First-principles data

amorphous In-Ga-Zn-O (In:Ga:Zn = 4:1:1), O atom (bonded to 4 In; 3.29 Å from the defect) at interstitial H (charge +1; as a hydroxyl; nearest metals Ga at 2.4 Å, In at 2.7 Å, In at 2.7 Å, Ga at 2.9 Å and Ga at 3.1 Å) by LAK on r²SCAN geometries (remark: such values missed their lab check; a learned potential made the glass; the sign means little, as η is near 1) => quadrupole coupling C_Q of ¹⁷O 2.36 MHz
a-InGaZnO<sub>4</sub> at a low density of 5.53 g/cm³, O atom (bonded to 1 In, 2 Ga and 1 Zn; 2.29 Å from the defect) at interstitial H (charge -1; as a hydroxyl; nearest metals Zn at 2.5 Å, Ga at 2.6 Å, In at 2.7 Å, Zn at 2.8 Å and Ga at 3.0 Å) by HSE06 on r²SCAN geometries (remark: such values missed their lab check; a learned potential made the glass; the structure isn't a minimum in HSE06; metals trap two of the electrons, and in HSE06 such forms are almost never as stable as charge +1; includes a lasting rearrangement of the glass) => quadrupole coupling C_Q of ¹⁷O -2.21 MHz
amorphous ternary oxide containing indium and gallium in a mole ratio of 3 to 1, O atom (bonded to 2 In and 1 Ga; 3.28 Å from the defect) at an O vacancy (charge +2; the missing O was bonded to 1 In and 2 Ga; nearest metals Ga at 2.1 Å, In at 2.3 Å, Ga at 2.8 Å, In at 3.4 Å and Ga at 3.4 Å) by LAK on r²SCAN geometries (remark: such values missed their lab check; a learned potential made the glass; includes a lasting rearrangement of the glass) => quadrupole coupling C_Q of ¹⁷O 5.39 MHz
amorphous In-Ga-Zn-O (In:Ga:Zn = 2:1:1), O atom (bonded to 1 In, 1 Ga and 1 Zn at 1.90 to 2.05 Å), non-defective cell, melt-quench realization 3 by r2SCAN meta-GGA (remark: such values missed their lab check; a learned potential made the glass) => quadrupole coupling C_Q of ¹⁷O 5.76 MHz, field-gradient asymmetry η 0.19
amorphous In-Ga oxide (In:Ga = 2:1), O atom (bonded to 2 In and 1 Ga; 3.79 Å from the defect) at interstitial H (charge -1; as a hydroxyl; nearest metals Ga at 2.4 Å, In at 2.7 Å, In at 2.8 Å, In at 2.8 Å and In at 3.2 Å) by LAK on r²SCAN geometries (remark: such values missed their lab check; a learned potential made the glass; it may ionize in a larger cell; metals trap two of the electrons, and in HSE06 such forms are almost never as stable as charge +1) => quadrupole coupling C_Q of ¹⁷O 4.79 MHz
amorphous In-Ga-Zn-O (In:Ga:Zn = 10:1:1), O atom (bonded to 4 In; 2.70 Å from the defect) at interstitial H (charge -1; as a hydroxyl; nearest metals In at 2.4 Å, In at 2.5 Å, In at 2.5 Å, In at 2.6 Å and In at 3.1 Å) by LAK on r²SCAN geometries (remark: such values missed their lab check; a learned potential made the glass; it may ionize in a larger cell; metals trap two of the electrons, and in HSE06 such forms are almost never as stable as charge +1; includes a lasting rearrangement of the glass) => quadrupole coupling C_Q of ¹⁷O 1.86 MHz
amorphous In-Ga oxide (In:Ga = 1:2), O atom (bonded to 1 In and 2 Ga; 2.76 Å from the defect) at interstitial H (charge -1; as H on metal; nearest metals Ga at 1.5 Å, In at 3.0 Å, In at 3.0 Å, Ga at 3.1 Å and Ga at 3.2 Å) by LAK on r²SCAN geometries (remark: such values missed their lab check; a learned potential made the glass; usually not the lowest form at this charge) => quadrupole coupling C_Q of ¹⁷O 4.27 MHz
amorphous Ga2O3, O atom (bonded to 3 Ga at 1.88 to 1.90 Å) (the 3rd highest in coupling of 3 such), defect-free, quenched sample 1 by LAK on r²SCAN geometries (remark: such values missed their lab check; a learned potential made the glass; the sign means little, as η is near 1) => quadrupole coupling C_Q of ¹⁷O -3.04 MHz
amorphous In-Ga-Zn-O (In:Ga:Zn = 4:2:3), O atom (bonded to 1 Ga and 2 Zn; 3.77 Å from the defect) at interstitial H (charge +1; as a hydroxyl; nearest metals Zn at 2.2 Å, Zn at 2.6 Å, In at 2.6 Å, In at 2.7 Å and In at 2.8 Å) by r2SCAN meta-GGA (remark: such values missed their lab check; a learned potential made the glass) => quadrupole coupling C_Q of ¹⁷O 3.49 MHz, field-gradient asymmetry η 0.82
amorphous In-Ga-Zn-O (In:Ga:Zn = 1:2:1), O atom (bonded to 1 In, 1 Ga and 2 Zn at 1.86 to 2.49 Å), non-defective cell, melt-quench realization 1 by r2SCAN meta-GGA (remark: such values missed their lab check; a learned potential made the glass) => quadrupole coupling C_Q of ¹⁷O -4.13 MHz, field-gradient asymmetry η 0.37
amorphous In-Ga-Zn oxide (In:Ga:Zn = 2:1:2), O atom (bonded to 3 In and 1 Zn; 3.10 Å from the defect) at an O vacancy (charge 0; the missing O was bonded to 2 In, 1 Ga and 1 Zn; nearest metals Zn at 1.5 Å, In at 1.9 Å, Ga at 2.5 Å, In at 2.6 Å and Zn at 3.1 Å) by LAK on r²SCAN geometries (remark: such values missed their lab check; a learned potential made the glass) => quadrupole coupling C_Q of ¹⁷O 2.34 MHz
amorphous In-Ga-Zn-O (In:Ga:Zn = 2:2:1), O atom (bonded to 2 In and 1 Ga; 3.11 Å from the defect) at interstitial H (charge -1; as a hydroxyl; nearest metals In at 2.6 Å, In at 2.6 Å, In at 2.8 Å, Zn at 3.1 Å and In at 3.2 Å) by r2SCAN meta-GGA (remark: such values missed their lab check; a learned potential made the glass; metals trap two of the electrons, and in HSE06 such forms are almost never as stable as charge +1; includes a lasting rearrangement of the glass) => quadrupole coupling C_Q of ¹⁷O 3.49 MHz, field-gradient asymmetry η 0.53